[r2SCAN with independent particles and HSE06's gap, at long wavelengths] AgTlS (Pnma, orthorhombic), gap: HSE06, wavelength: 589, thickness: 500: static refractive index in the independent-particle approximation = 3.29, static birefringence Δn (IPA) = 0.153
[r2SCAN with independent particles and HSE06's gap, at long wavelengths] GST225 (P3m1, trigonal), gap: HSE06, wavelength: 589, thickness: 500: static refractive index in the independent-particle approximation = 6.50, static birefringence Δn (IPA) = 0.877 [measured: Ge2Sb2Te5 (amorphous): refractive index 4.5 (film, at 650 nm)]
[r2SCAN with independent particles and HSE06's gap, at long wavelengths] ScBeYO₄ (Pnma, orthorhombic), gap: HSE06, wavelength: 589, thickness: 500: static refractive index in the independent-particle approximation = 1.86, static birefringence Δn (IPA) = 0.051
[r2SCAN with independent particles and HSE06's gap, at long wavelengths] SnP₂Se₂S₄ (P1, triclinic), gap: HSE06, wavelength: 589, thickness: 500: static refractive index in the independent-particle approximation = 2.75, static birefringence Δn (IPA) = 0.296
[r2SCAN with independent particles and HSE06's gap, at long wavelengths] AlBiO₃ (Cm, monoclinic), gap: HSE06, wavelength: 589, thickness: 500: static refractive index in the independent-particle approximation = 2.24, static birefringence Δn (IPA) = 0.152
[r2SCAN+U with independent particles and HSE06's gap, at long wavelengths] Ti₂NaO₄ (P1, triclinic), gap: HSE06, wavelength: 589, thickness: 500: static refractive index in the independent-particle approximation = 2.18, static birefringence Δn (IPA) = 0.569
[r2SCAN+U with independent particles and HSE06's gap, at long wavelengths] CrAl₃O₆ (R3, rhombohedral), gap: HSE06, wavelength: 589, thickness: 500: static refractive index in the independent-particle approximation = 1.83, static birefringence Δn (IPA) = 0.011
[r2SCAN with independent particles and G0W0's gap, at long wavelengths] Rb2ZrO3 (Cmc21), gap: G0W0, wavelength: 589, thickness: 500: static refractive index in the independent-particle approximation = 1.72, static birefringence Δn (IPA) = 0.053
[r2SCAN+rVV10 with independent particles and HSE06's gap, at long wavelengths] GaSiBr₃ (P2₁/m, monoclinic), gap: HSE06, wavelength: 589, thickness: 500: static refractive index in the independent-particle approximation = 2.11, static birefringence Δn (IPA) = 0.040
[r2SCAN with independent particles and HSE06's gap, at long wavelengths] sodium silver nitrite (Fdd2, orthorhombic), gap: HSE06, wavelength: 589, thickness: 500: static refractive index in the independent-particle approximation = 1.72, static birefringence Δn (IPA) = 0.396
[r2SCAN with independent particles and HSE06's gap, at long wavelengths] calcium metatantalate (Pmc2₁, orthorhombic), gap: HSE06, wavelength: 589, thickness: 500: static refractive index in the independent-particle approximation = 2.07, static birefringence Δn (IPA) = 0.019
[r2SCAN with independent particles and HSE06's gap, at long wavelengths] ZnLaNTe (Pna2₁, orthorhombic), gap: HSE06, wavelength: 589, thickness: 500: static refractive index in the independent-particle approximation = 2.69, static birefringence Δn (IPA) = 0.130
[r2SCAN+D4 with independent particles and HSE06's gap, at long wavelengths] HfONH (Pnma), gap: HSE06, wavelength: 589, thickness: 500: static refractive index in the independent-particle approximation = 2.20, static birefringence Δn (IPA) = 0.067
[r2SCAN with independent particles and HSE06's gap, at long wavelengths] TiSrF₅ (C2/c, monoclinic), gap: HSE06, wavelength: 589, thickness: 500: static refractive index in the independent-particle approximation = 1.43, static birefringence Δn (IPA) = 0.037
[r2SCAN with independent particles and HSE06's gap, at long wavelengths] InRbH₂ (Cmcm, orthorhombic), gap: HSE06, wavelength: 589, thickness: 500: static refractive index in the independent-particle approximation = 2.32, static birefringence Δn (IPA) = 0.956
[r2SCAN+U with independent particles and HSE06's gap, at long wavelengths] FeLi₂O₃ (Fdd2, orthorhombic), gap: HSE06, wavelength: 589, thickness: 500: static refractive index in the independent-particle approximation = 2.48, static birefringence Δn (IPA) = 0.115
[r2SCAN+rVV10 with independent particles and HSE06's gap, at long wavelengths] chalcopyrite BeSiAs₂, gap: HSE06, wavelength: 589, thickness: 500: static refractive index in the independent-particle approximation = 3.06, static birefringence Δn (IPA) = 0.005
[r2SCAN with independent particles and G0W0's gap, at long wavelengths] lutetium orthoaluminate (Pnma, orthorhombic), gap: G0W0, wavelength: 589, thickness: 500: static refractive index in the independent-particle approximation = 1.87, static birefringence Δn (IPA) = 0.027 [measured: refractive index 1.94 (298 K, Ce-activated)]
[r2SCAN+rVV10 with independent particles and HSE06's gap, at long wavelengths] potassium hexabromopalladate (Fm3̄m, cubic), gap: HSE06, wavelength: 589, thickness: 500: static refractive index in the independent-particle approximation = 2.37, static birefringence Δn (IPA) = 0.000
[r2SCAN+U with independent particles and HSE06's gap, at long wavelengths] Ni2P2O7 (P-31m), gap: HSE06, wavelength: 589, thickness: 500: static refractive index in the independent-particle approximation = 1.67, static birefringence Δn (IPA) = 0.035
[r2SCAN with independent particles and HSE06's gap, at long wavelengths] IrBa₂H₅ (P4/nmm, tetragonal), gap: HSE06, wavelength: 589, thickness: 500: static refractive index in the independent-particle approximation = 2.76, static birefringence Δn (IPA) = 0.393